CoPtAl2 (space group Pmc21, orthorhombic); r²SCAN (remark: doubtful: it includes the strain energy of another functional's geometry); formation energy: -0.59 eV/atom
H2NiO2 (space group P-3m1), sheet, 1 layer; LDA; cleavage energy: 1.09 J/m2
(11-20) manganese antimonide surface (space group P63/mmc, hexagonal), 6.0 Å thick film; r²SCAN; net magnetic moment: 1.82 μB/atom
BiSb3Se2Te4 (space group Cm, monoclinic), sheet, 2 monolayers; PBE+D3(BJ); cleavage energy: 0.45 J/m2
SnSiO4 (space group Pc); revTPSS; calculated widest gap near the Fermi level: 3.000 eV; calculated gap between filled and empty levels: 3.000 eV
paraguanajuatite (bismuth selenide), sheet, 2 monolayers; r2SCAN+D3(BJ); mean distance to the nearest neighbour: 2.895 Å; height between the outermost atoms: 16.80 Å; mean spacing of the layers: 9.811 Å
Bi2Sb2Se3Te3, neutral Te antisite on the Se site (next to 3 Bi and 3 Sb) in a sheet, calculated in a cell of 20 atoms; LDA (remark: doubtful); electron affinity: 5.21 eV
ordered Zr0.75Hf0.25Se2, Br-for-Se substitution (site 2 of 6) in a sheet, 1 in every 24 substituted; PBEsol; calculated widest gap near the Fermi level: 0.751 eV; calculated gap between filled and empty levels: 0.000 eV
silver, (0001) film, with a thickness of about 7 Å; PBEsol; work function: 4.57 eV
SnPtSe4 (space group C2/c, monoclinic), sheet, 2 monolayers; PBE; calculated smallest direct gap: 1.011 eV
AgAl (space group R-3m), (11-20) surface, 8.9 Å film; optB88-vdW; calculated band gap: 0.00 eV
TiNiSi2, (100) film, roughly 8 angstroms thick, using the ordered phase's crystallographic axes, outermost titanium atoms replaced by tantalum; PBE; density of states within about 0.2 eV of the Fermi level: 0.504 states/eV per atom
Ag2O (space group P42/nnm), N substituting for O, under -0.8% of biaxial strain in the (001) plane, 25% N; PBEsol; calculated widest gap near the Fermi level: 0.218 eV; calculated gap between filled and empty levels: 0.000 eV; vs measured: undoped Ag2O (Pn-3m): band gap 1.2 eV (approximate value)
C40 TaSi2 (space group P6222), (0001) surface, 6.5 Å film; LDA; work function: 4.42 eV; vs measured: TaSi2 (P6222): work function 4.71 eV (298 K)
SiO2 (space group P21), (100) surface, 13.0 Å film; PBE0@PBE; electron affinity: 3.83 eV; vs measured: SiO2 (amorphous): electron affinity 0.9 eV (300 K, approximate)
cobalt disilicide, (110) film, with a thickness of about 11 Å; RPBE; calculated band gap: 0.00 eV
B1 cadmium oxide, F-for-O substitution, 1 in every 16 substituted; PBE; calculated gap between filled and empty levels: 0.000 eV
L12 AlFe3 (space group Pm-3m), (111) surface, 6.2 Å film; r2SCAN+rVV10 (remark: doubtful); spin polarisation near the Fermi level: -57.55 %
Y2HfGeO7 (space group Cm), (010) surface, 9.3 Å film; TPSS; calculated smallest direct gap: 4.026 eV
(110) TaVC2 surface (space group P4/mmm, tetragonal), 8.6 Å thick film; r²SCAN; work function: 3.73 eV
gallium antimonide, (110) film, thickness of about 9 Å, with substitution of the outermost Sb by P; r²SCAN; electron affinity: 4.54 eV
(11-20) ordered Ga0.8Al0.2P surface (space group R3m, rhombohedral), 3.8 Å thick film; LDA; calculated smallest direct gap: 2.000 eV
WMoS3Se, Sc-for-Mo substitution in a sheet, 25% Sc doping; r²SCAN (remark: doubtful); work function: 5.85 eV
HfTiSi8C10 (space group Cm, monoclinic); PBE; mean electron effective mass: 0.39 m_e
tungsten trioxide (space group P4/nmm, tetragonal), neutral Cu interstitial defect, calculated in a cell of 32 atoms; r2SCAN+rVV10; calculated gap between filled and empty levels: 0.000 eV
α-MgCl2 (space group R-3m), sheet, 4 layers; PBE+D3(BJ); electron affinity: 2.32 eV
ordered In0.25Ga0.75Se (space group P3m1, trigonal), neutral Ga vacancy (site 3 of 3), 32-atom supercell, elemental reference states; PET-OMat-S+D3(BJ) (machine-learned potential); formation energy: 2.33 eV
rocksalt lead selenide, neutral native Pb interstitial, 32-atom cell, Pb-rich growth conditions; PBEsol (remark: doubtful); formation energy: 2.60 eV
SrF2, (111) film, about 10 Å thick, with H for the outermost F; revPBE; ionization energy: 5.53 eV
(10-10) Ga3ScAl2N6 surface (space group P31m, trigonal), 9.7 Å thick film; PBE; calculated smallest direct gap: 2.373 eV
(010) Ti3CrN4 surface (space group C2/m, monoclinic), 5.9 Å thick film; r²SCAN; net magnetic moment: 0.38 μB/atom
GeSb2Se2Te2 (space group R3m); rSCAN; calculated smallest direct gap: 0.527 eV